At the rev-vdW-DF2 level, α-lead monoxide in P4/nmm shows an energy difference ΔE with respect to the Pbcm phase of -4.21 meV/atom.